{"formula": "gas-phase dissociative ionization e⁻ + ZrCl2(NMe2)2 → ZrCl2(NMe2)⁺ + NMe2 + 2 e⁻", "xc": "PBE0-D3(BJ)//ωB97X-D3(BJ)", "remark": "not checked against measurements", "0 K thermochemical threshold energy [eV]": 10.46}
{"formula": "polar dissociation of an isolated MoBr2(CO)2 molecule to MoBr(CO)2⁺ and Br⁻ by electron impact", "xc": "B2GP-PLYP-D3(BJ)//ωB97X-D3(BJ)", "remark": "not checked against measurements; a ground state's spin is unsure", "0 K thermochemical threshold energy [eV]": 8.11}
{"formula": "gas-phase ion-pair formation e⁻ + Zr(OiPr)4 → Zr(OiPr)3⁺ + OiPr⁻ + e⁻", "xc": "ωB97M-V//ωB97X-D3(BJ)", "remark": "not checked against measurements", "0 K thermochemical threshold energy [eV]": 8.84}
{"formula": "gas-phase dissociative electron attachment e⁻ + GeH(NMe2) → Ge(NMe2)⁻ + H", "xc": "PBE0-D3(BJ)//ωB97X-D3(BJ)", "remark": "not checked against measurements; a ground state's spin is unsure", "0 K thermochemical threshold energy [eV]": 2.45}
{"formula": "gas-phase dissociative electron attachment e⁻ + Ga(MeCp)Me → Ga(MeCp) + CH3⁻", "xc": "ωB97M-V//ωB97X-D3(BJ)", "remark": "not checked against measurements", "0 K thermochemical threshold energy [eV]": 0.23}
{"formula": "the gas-phase dissociative electron attachment e⁻ + AlHCl2 → AlCl2 + H⁻", "xc": "r2SCAN-D4//ωB97X-D3(BJ)", "remark": "not checked against measurements", "0 K thermochemical threshold energy [eV]": 2.70}
{"formula": "gas-phase negative ion formation via e⁻ + AsOF2 → AsF2 + O⁻", "xc": "CCSD(T)//ωB97X-D3(BJ)", "remark": "not checked against measurements", "0 K thermochemical threshold energy [eV]": 2.00}
{"formula": "fragmentation of an isolated FeCl(CO)4 molecule into FeCl(CO)3⁻ and CO upon electron attachment", "xc": "ωB97M-V//ωB97X-D3(BJ)", "remark": "not checked against measurements; the double hybrid and the other functionals disagree", "0 K thermochemical threshold energy [eV]": -1.64}
{"formula": "polar dissociation of an isolated CFClBr molecule to CFCl⁺ and Br⁻ by electron impact", "xc": "B2GP-PLYP-D3(BJ)//ωB97X-D3(BJ)", "remark": "not checked against measurements", "0 K thermochemical threshold energy [eV]": 8.65}
{"formula": "gas-phase ion-pair formation e⁻ + Ir(hfac)(C2H4)2 → Ir(C2H4)2⁺ + hfac⁻ + e⁻", "case": "hfac: hexafluoroacetylacetonato", "xc": "ωB97M-V//ωB97X-D3(BJ)", "remark": "not checked against measurements; a ground state's spin is unsure", "0 K thermochemical threshold energy [eV]": 7.59}
{"formula": "gas-phase ion-pair formation e⁻ + Ru(allyl)Cl(CO) → Ru(allyl)(CO)⁺ + Cl⁻ + e⁻", "xc": "ωB97M-V//ωB97X-D3(BJ)", "remark": "not checked against measurements", "0 K thermochemical threshold energy [eV]": 7.27}
{"formula": "gas-phase dissociative electron attachment e⁻ + W(NtBu)2(NMe2)2 → W(NtBu)2(NMe2) + NMe2⁻", "xc": "ωB97M-V//ωB97X-D3(BJ)", "remark": "not checked against measurements", "0 K thermochemical threshold energy [eV]": 3.15}
{"formula": "fragmentation of an isolated Rh(CO)(N2) molecule into Rh(N2)⁻ and CO upon electron attachment", "xc": "B2GP-PLYP-D3(BJ)//ωB97X-D3(BJ)", "remark": "not checked against measurements", "0 K thermochemical threshold energy [eV]": 1.06}
{"formula": "gas-phase dissociative ionization e⁻ + SeMe(SiH3) → Se(SiH3)⁺ + CH3 + 2 e⁻", "xc": "PBE0-D3(BJ)//ωB97X-D3(BJ)", "remark": "not checked against measurements", "0 K thermochemical threshold energy [eV]": 11.70}
{"formula": "gas-phase ion-pair formation e⁻ + MgEt(NH2) → Mg(NH2)⁻ + C2H5⁺ + e⁻", "xc": "CCSD(T)//ωB97X-D3(BJ)", "remark": "not checked against measurements", "0 K thermochemical threshold energy [eV]": 9.45}
{"formula": "the gas-phase dissociative ionization e⁻ + IrCp(CO)(NCMe) → Ir(CO)(NCMe)⁺ + Cp + 2 e⁻", "case": "NCMe: acetonitrile", "xc": "ωB97M-V//ωB97X-D3(BJ)", "remark": "not checked against measurements", "0 K thermochemical threshold energy [eV]": 10.15}
{"formula": "gas-phase dissociative ionization e⁻ + BCl(NEtMe) → B(NEtMe)⁺ + Cl + 2 e⁻", "xc": "B2GP-PLYP-D3(BJ)//ωB97X-D3(BJ)", "remark": "not checked against measurements", "0 K thermochemical threshold energy [eV]": 11.75}
{"formula": "fragmentation of gaseous In(SH)3 into In(SH)2 and SH⁻ upon electron capture", "xc": "PBE0-D3(BJ)//ωB97X-D3(BJ)", "remark": "not checked against measurements", "0 K thermochemical threshold energy [eV]": 0.81}
{"formula": "gas-phase dissociative electron attachment e⁻ + AlCpCl2 → AlCpCl⁻ (rearranged) + Cl", "xc": "PBE0-D3(BJ)//ωB97X-D3(BJ)", "remark": "not checked against measurements", "0 K thermochemical threshold energy [eV]": 3.03}
{"formula": "gas-phase electron-impact dissociative ionization IO2 + e⁻ → O⁺ + IO + 2e⁻", "xc": "CCSD(T)//ωB97X-D3(BJ)", "remark": "not checked against measurements", "0 K thermochemical threshold energy [eV]": 16.03}
{"formula": "gas-phase ion-pair formation e⁻ + AlH2(NEtMe2) → AlH(NEtMe2)⁺ + H⁻ + e⁻", "xc": "CCSD(T)//ωB97X-D3(BJ)", "remark": "not checked against measurements", "0 K thermochemical threshold energy [eV]": 7.92}
{"formula": "the gas-phase dissociative electron attachment e⁻ + MoF4(OH) → MoF3(OH) + F⁻", "xc": "B2GP-PLYP-D3(BJ)//ωB97X-D3(BJ)", "remark": "not checked against measurements", "0 K thermochemical threshold energy [eV]": 0.98}
{"formula": "gas-phase dissociative ionization e⁻ + AlH2(NHMe) → AlH(NHMe) + H⁺ + 2 e⁻", "xc": "PBE0-D3(BJ)//ωB97X-D3(BJ)", "remark": "not checked against measurements", "0 K thermochemical threshold energy [eV]": 17.07}
{"formula": "dissociative ionization of gaseous MnO3Cl by electron impact to give rearranged MnO3⁺, neutral Cl and 2 outgoing electrons", "xc": "PBE0-D3(BJ)//ωB97X-D3(BJ)", "remark": "not checked against measurements; the double hybrid and the other functionals disagree", "0 K thermochemical threshold energy [eV]": 12.47}